DFT results

formula & symmetry & system & theory & remark & isotropic ⁷³Ge hyperfine constant [MHz] & ⁷³Ge axial hyperfine parameter b (defined by A∥ = a + 2b) [MHz] \\
\hline
zinc-blende Si$_{0.5}$Ge$_{0.5}$ & F$\bar{4}$3m, no. 216 & point defect Ag$_{Si}$, an ordered alloy, charge 0, spin 1/2, about Cs symmetry, nucleus: Ge with 3 Si at 2.36 to 2.38 Å and 1 Ag at 2.47 Å, 4.09 Å from the atom with the most spin & PBEsol on HSE06 geometries & not the lowest state that a search found; not HSE06's ground state; may be spin-contaminated; sensitive to the k-mesh; rough, as it's sensitive to the k-mesh; the isotropic part lacks core polarization & -9.56 & -2.57 \\
diamond-cubic germanium & Fd$\bar{3}$m, no. 227 & nearest-neighbor C$_{Ge}$–v$_{Ge}$ pair, at the measured lattice, charge -1, spin 1/2, about Cs symmetry, nucleus: Ge with 4 Ge at 2.44 to 2.46 Å, 5.8 Å from the atom with the most spin, mean of 2 alike & r2SCAN on HSE06 geometries & sensitive to the k-mesh; the isotropic part lacks core polarization & -2.80 & -1.03 \\